Computed values

r²SCAN gives PtAuZn2 (P4/mmm, #123) a nearest neighbours (Pt–Zn) of 2.65 Å and a nearest neighbours (Au–Zn) of 2.79 Å.
r²SCAN predicts that CuSeO4 (C2/c) has a nearest neighbours (Se–O) of 1.65 Å and a nearest neighbours (Cu–O) of 1.93 Å.
r²SCAN gives Sc4Ag3Al (P4/mmm, #123) a nearest neighbours (Sc–Ag) of 2.92 Å and a nearest neighbours (Sc–Al) of 2.95 Å.
r2SCAN+U predicts that CdFe3(CO3)4 (P1) has a nearest neighbours (C–O) of 1.28 Å, a nearest neighbours (Fe–O) of 2.06 Å and a nearest neighbours (Cd–O) of 2.34 Å.
r²SCAN gives Ba4SrSn5O15 (P4/mmm) a nearest neighbours (Sn–O) of 2.02 Å, a nearest neighbours (Sr–O) of 2.86 Å and a nearest neighbours (Ba–O) of 2.91 Å.
r²SCAN gives Mg4Au2In5 (P2/m) a nearest neighbours (Mg–Au) of 2.76 Å, a nearest neighbours (Au–In) of 2.87 Å and a nearest neighbours (Mg–In) of 3.06 Å.
r²SCAN gives La2Rh2Ga (Immm, #71) a nearest neighbours (Rh–Ga) of 2.61 Å and a nearest neighbours (La–Rh) of 2.98 Å.
r²SCAN predicts that Cu3Ag2Zn4 (C2/m) has a nearest neighbours (Cu–Cu) of 2.56 Å, a nearest neighbours (Zn–Zn) of 2.56 Å, a nearest neighbours (Cu–Zn) of 2.63 Å and a nearest neighbours (Ag–Zn) of 2.67 Å.